Simulation summary

formula, space group, system, method, remark, result
amorphous In-Ga-Zn-O (In:Ga:Zn = 1:3:6), -, "In atom (bonded to 5 O at 2.06 to 2.19 Å), pristine structure from quench run 4", LAK on r2SCAN geometries, "such values missed their lab check, which had only other elements; a learned potential made the glass", C_Q(¹¹⁵In) 197 MHz
a-InGaZnO4 cooled at a rate of 3 × 10¹² K/s, -, "O atom (bonded to 1 In, 1 Ga and 1 Zn at 1.82 to 2.28 Å), pristine structure from quench run 8", r2SCAN with semicore states, "such values missed their lab check; a learned potential made the glass; the sign means little, as η is near 1", ¹⁷O quadrupole coupling C_Q (eQV_zz/h) 3.60 MHz
amorphous In-Ga-Zn-O (In:Ga:Zn = 2:2:1), -, "In atom (neighbours O at 2.11, 2.12, 2.17, 2.34 and 2.39 Å; H at 1.89 Å; nearest metal Zn at 2.94 Å; 1.89 Å from the defect) at interstitial H (charge -1; as H on metal; nearest metals In at 1.9 Å, In at 2.0 Å, In at 2.2 Å, Zn at 2.9 Å and Ga at 3.2 Å)", LAK on r2SCAN geometries, "such values missed their lab check, which had only other elements; a learned potential made the glass; usually not the lowest form at this charge", C_Q(¹¹⁵In) -171 MHz; EFG asymmetry parameter η 0.59
SiO2 on Si0.75Ge0.25(001) strained to Si, -, Si atom (bonded to 1 F at 1.58 Å and 3 O at 1.58 to 1.62 Å; bonded to the added F; 4.4 Å into the amorphous SiO2 from the interface) at an O vacancy with added F (charge 0; spin moment 1 μB; 3.8 Å into the amorphous SiO2 from the interface) in a stack, r2SCAN ΔSCF on HSE06 geometries, atoms' shifts narrowly missed their lab check; one small model of the interface; the alloy is an ordered stand-in; the mean of any spin-split line; the frozen core made Si's shifts 12% too large in test molecules; includes this model's interface dipole, Si 2p binding energy minus its average over interior sites of the Si0.75Ge0.25 without the defect 4.49 eV
the gas-phase dissociation SnMe(NMe2) → Sn(NMe2) + CH3, -, -, B2GP-PLYP-D3(BJ)//ωB97X-D3(BJ), not checked against measurements, energy required to break the bond at T = 0 K 2.39 eV
amorphous indium-zinc oxide (1:3 In:Zn), -, "O atom (bonded to 1 In and 3 Zn; 2.92 Å from the defect) at interstitial H (charge -1; as H on metal; nearest metals Zn at 1.7 Å, Zn at 1.7 Å, Zn at 2.9 Å, In at 2.9 Å and Zn at 3.1 Å)", HSE06 on r2SCAN geometries, such values missed their lab check; a learned potential made the glass; usually not the lowest form at this charge, ¹⁷O quadrupole coupling C_Q (eQV_zz/h) 2.24 MHz
Σ5 (310)[001] symmetric tilt coincidence-site-lattice boundary in CsCl-type NiAl with Ti occupying the Ni site, -, area per solute atom of 0.78 nm², RPBE, not checked against measurements, energy change on moving the solute from a substitutional site in bulk NiAl to the most stable segregation site -1.42 eV
dissociative electron attachment to gas-phase GeFCl3 yielding GeFCl2⁻ + Cl, -, -, PBE0-D3(BJ)//ωB97X-D3(BJ), not checked against measurements, thermochemical threshold at 0 K 0.07 eV
Al3Sc, Pm-3m, "Ar interstitial migration, at the energy minimum Ar displaces one Al atom and sits on its lattice site", PBEsol on rescaled r2SCAN geometries, "not checked against measurements; the small cell strains the interstitial, raising its energy", "Em (3D diffusion, without ZPE) 1.46 eV; energy barrier to diffusion in 3D with zero-point vibrational energy from r2SCAN 1.47 eV"
alpha-quartz SiO2, -, "Hf_{Si}–H_{i} pair, charge 0, spin 1/2, about C1 symmetry, nucleus: O with 2 Si at 1.61 Å, 2.46 Å from the atom with the most spin", hybrid DFT (HSE06), this charge is never the stable one, site-projected net spin of p character (PAW sphere) 0.012 electrons
freestanding AlN thin film with (11-20) orientation and 10 cation layers derived from the wurtzite structure (P63mc), -, "biaxially strained by +2%, no adsorbates", r2SCAN+rVV10, not checked against measurements, "effective CN in cation plane 1, numbered from the surface inward and averaged over both faces 3.0; effective CN in cation plane 2, numbered from the surface inward and averaged over both faces 4.0; effective CN in cation plane 3, numbered from the surface inward and averaged over both faces 4.0; effective CN in cation plane 4, numbered from the surface inward and averaged over both faces 4.0; effective CN in cation plane 5, numbered from the surface inward and averaged over both faces 4.0"
amorphous gallium-zinc oxide (1:2 Ga:Zn), -, "O atom (bonded to 2 Ga and 1 Zn; 3.09 Å from the defect) at an O vacancy holding one H (charge -1; as H on metal; the missing O was bonded to 2 Ga and 1 Zn; nearest metals Zn at 1.6 Å, Ga at 1.8 Å, Zn at 3.0 Å, Ga at 3.2 Å and Zn at 3.3 Å)", LAK on r2SCAN geometries, "such values missed their lab check; a learned potential made the glass; metals trap two of the electrons, and in HSE06 such forms are almost never as stable as charge +1", ¹⁷O quadrupole coupling C_Q (eQV_zz/h) 3.95 MHz
non-crystalline HfO2 with 6.7 surface OH groups per square nanometer, -, "reaction O-H* + Hf(NEtMe)4 → O-Hf(NEtMe)3* + HNEtMe (Hf(NEtMe)4 = tetrakis(ethylmethylamido)hafnium) at a full inhibitor layer of acetylacetone (enol) (bound by Hacac + OH* → C5H7O2* + H2O; 3.3 per nm²), surface cell area 1.19 nm²", HSE06-D3(BJ)//r2SCAN+rVV10, "not checked against measurements; a surface atom is drawn up, over an unknown barrier; one patch of a glass that a learned potential made", "reaction energy to the adsorbed products, relative to the separated reactants 0.50 eV; ΔEr for non-interacting reactants going to non-interacting products 0.64 eV"
bare Ru(0001), -, "dichlorobis(cyclopentadienyl)hafnium adsorbed on a full inhibitor layer of (dimethylamino)trimethylsilane (bound by SiMe3(NMe2) → SiC5H14N* + ½ H2; 1.9 per nm²), 1.57 nm² cell", rev-vdW-DF2//r2SCAN+rVV10, not checked against measurements, non-dissociative adsorption energy (negative if bound) -0.49 eV
"HfO2 in the polar orthorhombic phase (space group Pca2_1, No. 29) with uncompensated V_O on 1.56% of O sites", -, "single-domain (001)-oriented film, +2% biaxial strain, Hf32O63 supercell, axis 1 along the long axis, axis 3 along the polarization referenced to fluorite", DFT (r2SCAN), not checked against measurements, elastic tensor component C44 91 GPa; elastic tensor component C55 71 GPa; elastic tensor component C66 111 GPa
a free-standing (100) film of 6 cation layers cut from rutile (P42/mnm) TiO2, -, "2×2 cell, with 3 H2O taken up on each face per 54 Å² cell", one-shot HSE06 on r2SCAN+rVV10 orbitals and geometries, not checked against measurements; sensitive to the arrangement of H; one-shot gaps come out too wide in this compound; the k-mesh can miss a band edge, "χ (bulk CBM, two-surface average) 3.38 eV"
the extrinsic stacking fault on (1 1 1) with displacement vector 1/6[1 1 -2] on each of two planes in fcc Cu, -, -, DFT (r2SCAN), not checked against measurements, stacking fault energy 0.053 J/m²
dimer-reconstructed Si(100)-(2×1) surface with each dimer atom capped by one Cl, -, "etch step (*Si)2(*SiCl)GeCl + HCl(g) → (*Si)2GeCl2 + *SiHCl (HCl breaking the Ge-Si dimer bond; Ge in place of the reacting Si atom), 1.18 nm² supercell", transition-state theory on RPBE//r2SCAN+rVV10, r2SCAN+rVV10 missed its lab check on barriers; a lower path may exist, "log10(rate/s⁻¹) per free site, from the gas at 1 Torr and 25 °C -37.5; log10(rate/s⁻¹) per free site, from the gas at 1 Torr and 250 °C -20.1; log10(rate/s⁻¹) per free site, from the gas at 1 Torr and 600 °C -10.7"
Ta on W's site in amorphous W4N, -, mean over sites, DFT (r2SCAN), not checked against measurements; a learned potential made the glass; only 1 site gave a value; sites were chosen for an easy hop of the host's atom, "Ea(vacancy hop) − Ea(W self-hop), from barrier difference minus vacancy binding -0.79 eV"
the gas-phase reaction MoH2Cp2 + Si(NH2)4 → MoH2(NHSi(NH2)3)Cp + CpH, -, second reactant: a molecular model of an amino group; surface modeled: silicon nitride, ωB97X-D3(BJ), -, length of the reacting Mo–C bond in the first reactant 2.22 angstrom; Mo–C Mayer bond order in the first reactant (reacting bond) 2.41; q_Hirshfeld(Mo) in the first reactant 0.35 e; R_H–N (reacting bond in reactant 2) 1.01 angstrom; Mayer bond order of the second reactant's reacting hydrogen–nitrogen bond 0.95
the gas-phase dissociation Ga(allyl)Me → GaMe + allyl, -, -, CCSD(T)//ωB97X-D3(BJ), not checked against measurements, energy required to break the bond at T = 0 K 0.79 eV
reaction [GaF3(H2O)3](aq) ⇌ [GaF3(OH)(H2O)2]⁻(aq) + H⁺(aq), -, -, DLPNO-CCSD(T)/CBS//B3LYP-D4 plus ωB97M-V/SMD solvation with no outer waters and a literature proton hydration energy, the same calculation in ωB97M-V/SMD missed its lab check; the method's mean absolute error on like measurements is 4.4 log units, pKa value at 25 °C 8.1
interstitial N at the (112)[1-10] symmetric tilt grain boundary in C11b MoSi2, -, segregant areal density 4.89 nm^-2, r2SCAN + Landauer transport, "this method missed its lab check on pure metals' clean boundaries; the solute changed the boundary's structure; may not be converged; sensitive to the cell, as the crystal has few channels", change in specific resistance relative to the clean grain boundary 78.8 fΩ m²; ASR (area-specific resistance) 93.7 fΩ m²; 1 − T̄ (T̄ = mean electron transmission probability) 92.4 %; area-normalized Landauer conductance 0.009864 ×10¹⁵ S/m²
two-atom system of uncharged Kr and Pd in free space, -, "lowest electronic state obtained, classical binary collision, repulsive part of the potential only, palladium on krypton at rest, incident energy in the lab frame", scalar-relativistic r2SCAN, not checked against measurements, Sn(E = 227 eV) 517 eV Å²; Sn(E = 681 eV) 1010 eV Å²; Sn(E = 2270 eV) 1890 eV Å²; Sn(E = 6810 eV) 2960 eV Å²